Task: estimate the r²SCAN result for TiMnO4 (titanium manganese oxide) [P2/c] (remark: not the ground state).
Answer: m_h* (harmonic average over directions) 2.113 m0 and maximum spin magnetic moment on a single atom 2.603 μB

Q: What does HSE give for the (100) surface plane of Ti-Rh-Sn compound TiRh2Sn [I4/mmm] (4.1-Å-thick slab)?
A: The WF is 4.38 eV.

Task: estimate the rev-vdW-DF2 result for Zr5SSe9 [Cm].
Answer: heat of formation -1.40 eV atom⁻¹

Q: What does r²SCAN give for a neutral Nb-on-Al antisite in Nb2RhAl3 [P63/mmc] (36-atom cell, from the pure elements)?
A: The energy of formation is 1.37 eV.

Q: What does HSE give for Cd4ZnSeTe4 [I-4m2]?
A: The volume per atom is 32.7 Å³/atom.

Task: estimate the PBEsol+DMFT result for TiPtAl [P63/mmc].
Answer: largest local d moment surviving at long times in the paramagnet 0.259 μB and largest instantaneous d-shell moment m_inst 1.631 μB

Task: estimate the vdW-DF-cx result for a neutral Au-site vacancy in Mg-Au-Ag compound Mg4Au2Ag3 [P-3m1] (36-atom simulation cell).
Answer: average DOS within approximately ±0.4 eV of the Fermi level 0.285 states/eV per atom

Q: What does rVV10 give for Hf2TaSn2Se10 (hafnium tantalum tin selenide) [C2/m]?
A: The bulk modulus K is 34 GPa.

Q: What does r²SCAN give for YCuSi [P63/mmc]?
A: The average DOS within approximately ±0.4 eV of the Fermi level is 0.413 states/eV per atom.

Q: What does HSE give for YFeSi (yttrium iron silicide) [P4/nmm]?
A: The average DOS within approximately ±0.4 eV of the Fermi level is 0.499 states/eV per atom.

Task: estimate the GGA-PBEsol result for neutral interstitial As in In2AlPAs2 [P1] (24-atom simulation cell).
Answer: calculated E_gap (HOMO-LUMO) 0.000 eV

Task: estimate the GGA-PBEsol result for the (10-10) surface of Ag2Cr2TiSe6 [P-31m] (10.8 Å film).
Answer: mean nearest-neighbour (NN) spacing 2.471 angstrom, z_max − z_min of the slab's atomic positions 9.507 angstrom and shortest interatomic contact 2.375 angstrom

Task: estimate the r²SCAN result for Cd substituting for Pd in Pd-Ni compound PdNi7 [Fm-3m] (on 1 of 4 sublattice sites).
Answer: average DOS within approximately ±0.4 eV of the Fermi level 1.182 states/eV per atom and maximum spin magnetic moment on a single atom 0.836 μB

Task: estimate the r2SCAN+D3(BJ) result for neutral interstitial O in Ta5NbAs3P3 [P3m1] (36-atom simulation cell).
Answer: average DOS within approximately ±0.4 eV of the Fermi level 0.155 states/eV per atom

Q: What does mBEEF give for La2Pt4Ga3Si (lanthanum platinum gallium silicide) [P-4m2]?
A: The average DOS within approximately ±0.4 eV of the Fermi level is 0.526 states/eV per atom.

Task: estimate the BEEF-vdW result for Li substituting for Ge in In2Ge2O7 [Fd-3m] (1 in 8) (remark: doubtful: it includes the strain energy of another functional's geometry).
Answer: energy of substitution 5.24 eV